Calculated properties

- ScIn2YN4 (C2/m): DFT-r2SCAN (remark: doubtful) harmonic average of the effective mass of holes over crystal directions 0.436 mₑ